Calculations on CsRbHgTe (space group P-43m, #215) with PET-OMAD-S (machine-learned potential) yield a heat of formation of -0.73 eV atom⁻¹.
Calculations on Ni8CuAu3 (space group P-6m2, #187) with LAK (remark: doubtful: it includes the strain energy of another functional's geometry) yield a heat of formation of 0.26 eV atom⁻¹.
With PET-OMat-S (machine-learned potential), we obtain for Nb3HfSi2Sn2 (space group P-6m2, #187) a heat of formation of -0.28 eV atom⁻¹.
Calculations on La2TiN2Te2 (space group I4/mmm, #139) with DFT (LDA) (remark: doubtful: it includes the strain energy of another functional's geometry) yield a heat of formation of -1.68 eV atom⁻¹.
With DFT-r2SCAN, we obtain for Sc2Y2GaP5 (space group R-3m, #166) (remark: doubtful) a heat of formation of -1.35 eV atom⁻¹.
Calculations on Y2BiC2 (space group I4/mmm, #139) with DFT-PBEsol yield a heat of formation of 0.28 eV atom⁻¹.
With DFT-PBEsol, we obtain for Ca2Hf7O16 (space group R-3) a heat of formation of -3.62 eV atom⁻¹.
Calculations on WMo2CrC4 (space group Imm2, #44) (Imm2 ordered phase, 67% dissimilar pairs) with SCAN+rVV10 (remark: doubtful: it includes the strain energy of another functional's geometry) yield a heat of formation of -0.03 eV atom⁻¹.